| Formula | Symmetry | System | Theory | Remark | Stored energy of the relaxed damage [eV] |
|---|---|---|---|---|---|
| ordered Si0.5Ge0.5 | F-43m | Ge PKA, E_PKA = 13.1 eV, single run, coordination 4 Si, 144-atom box, 0 K, recoil angle ≈3° to [111] and 68° to a PKA-to-neighbor bond vector, impact parameter b = 2.1 Å for Si 4.1 Å ahead | RPBE on r2SCAN geometries | not checked against measurements | 5.63 |
| Si2N2O | - | recoiling O atom, sinoite structure, axes c < b < a, bonded to 2 Si, 200-atom cell at 0 K, kicked about 3° off the line of one of its bonds, away from that neighbour, 29° from pointing at a bonded neighbour, 99° from the c axis, on a line that passes 0.5 Å from the N atom 2.7 Å ahead, one trajectory after a recoil of 20.6 eV | DFT (r2SCAN) | not checked against measurements | 8.46 |